Calculated properties

formula & system & functional & remark & initial-state O 1s binding-energy shift (relative to its element's mean in the defect-free film) [eV] & initial-state O 1s binding-energy shift (relative to the same atom without the defect) [eV] \\
\hline
amorphous InGaZnO4 of low density (5.24 g/cm³) & O atom (bonded to 1 In, 1 Ga and 1 Zn; 3.26 Å from the defect) at an O vacancy (charge +2; the missing O was bonded to 1 In, 1 Ga and 1 Zn; nearest metals Ga at 2.1 Å, In at 2.4 Å, Zn at 2.4 Å, Zn at 2.8 Å and In at 3.2 Å) & r2SCAN & not checked against measurements; a learned potential made the glass; without the cell's charged background, about 0.2 eV higher per unit of positive charge; with the core hole its sign may differ & -0.45 & -0.04 \\
amorphous In-Ga-Zn oxide (In:Ga:Zn = 2:1:1) & O atom (bonded to 1 In, 1 Ga and 1 Zn; 3.32 Å from the defect) at interstitial H (charge -1; as a hydroxyl; nearest metals Ga at 2.4 Å, In at 2.7 Å, In at 2.9 Å, Zn at 2.9 Å and In at 3.1 Å) & r2SCAN & not checked against measurements; a learned potential made the glass; the structure isn't a minimum in HSE06; it may ionize in a larger cell; metals trap two of the electrons, and in HSE06 such forms are almost never as stable as charge +1; includes a lasting rearrangement of the glass; without the cell's charged background, about 0.2 eV higher per unit of positive charge; with the core hole its sign may differ & -0.71 & -0.49 \\
amorphous indium-gallium oxide (1:1 In:Ga) & O atom (neighbours Ga at 1.89 Å (which has 4 O), In at 2.05 Å (4 O), In at 2.10 Å (5 O); 2.53 Å from the defect) at an O vacancy (charge +2; the missing O was bonded to 3 In and 1 Ga; nearest metals In at 2.2 Å, Ga at 2.3 Å, In at 2.5 Å, In at 2.6 Å and Ga at 3.8 Å) & r2SCAN & not checked against measurements; a learned potential made the glass; without the cell's charged background, about 0.2 eV higher per unit of positive charge; with the core hole its sign may differ & 0.95 & 1.04 \\
a-In–Ga–Zn–O with cation ratio In:Ga:Zn = 3:2:1 & O atom (bonded to 1 In, 1 Ga and 1 Zn; to 2 In, 1 Ga and 1 Zn without the defect; 3.60 Å from the defect) at interstitial H (charge -1; as a hydroxyl; nearest metals Zn at 2.6 Å, Ga at 2.6 Å, In at 2.8 Å, Ga at 2.9 Å and Zn at 3.3 Å) & r2SCAN & not checked against measurements; a learned potential made the glass; metals trap two of the electrons, and in HSE06 such forms are almost never as stable as charge +1; includes a lasting rearrangement of the glass; without the cell's charged background, about 0.2 eV higher per unit of positive charge; with the core hole its sign may differ & -0.32 & -0.79 \\
amorphous In2O3 & O atom (bonded to 4 In; 2.95 Å from the defect) at interstitial H (charge -1; as a hydroxyl; nearest metals In at 2.7 Å, In at 2.7 Å, In at 2.8 Å, In at 3.0 Å and In at 3.1 Å) & r2SCAN & not checked against measurements; a learned potential made the glass; it may ionize in a larger cell; metals trap two of the electrons, and in HSE06 such forms are almost never as stable as charge +1; without the cell's charged background, about 0.2 eV higher per unit of positive charge; with the core hole its sign may differ & 0.04 & 0.00 \\
amorphous In-Ga-Zn oxide (In:Ga:Zn = 4:2:3) & O atom (bonded to 2 In, 1 Ga and 1 Zn; 3.77 Å from the defect) at interstitial H (charge +1; as a hydroxyl; nearest metals Zn at 2.4 Å, Zn at 2.5 Å, Ga at 2.6 Å, In at 2.7 Å and In at 2.8 Å) & r2SCAN & not checked against measurements; a learned potential made the glass; without the cell's charged background, about 0.2 eV higher per unit of positive charge; with the core hole its sign may differ & 0.23 & 0.02 \\
amorphous Ga₂O₃ & O atom (bonded to 3 Ga; 3.42 Å from the defect) at an O vacancy holding one H (charge -1; as H on metal; the missing O was bonded to 3 Ga; nearest metals Ga at 1.1 Å, Ga at 1.6 Å, Ga at 2.5 Å, Ga at 3.1 Å and Ga at 3.4 Å) & r2SCAN & not checked against measurements; a learned potential made the glass; metals trap two of the electrons, and in HSE06 such forms are almost never as stable as charge +1; without the cell's charged background, about 0.2 eV higher per unit of positive charge; with the core hole its sign may differ & 0.37 & 0.08 \\
a-In–Ga–Zn–O with cation ratio In:Ga:Zn = 1:3:2 & O atom (bonded to 1 In, 1 Ga and 1 Zn; 3.84 Å from the defect) at an O vacancy (charge +2; the missing O was bonded to 1 In, 1 Ga and 1 Zn; nearest metals Zn at 1.7 Å, Ga at 2.0 Å, In at 2.3 Å, Ga at 2.6 Å and Ga at 2.8 Å) & r2SCAN & not checked against measurements; a learned potential made the glass; without the cell's charged background, about 0.2 eV higher per unit of positive charge; with the core hole its sign may differ & 0.54 & 0.81 \\